Computed values

With DFT-r2SCAN, we obtain for Ge on the Pb site (site 4 of 4) in Pb4S3Se3Sn2 [P1, no. 1] (site fraction 1/8) a substitution energy of 1.10 eV.
Calculations on Na on the Sn site in SnTi3 [Pm-3m, no. 221] (site fraction 1/8) with DFT-HSE06 yield a substitution energy of 4.17 eV.